Calculated properties

- GeSi3 [Pm], -1.5% biaxial strain in the (001) plane: PBE volume 20.8 Å³ per atom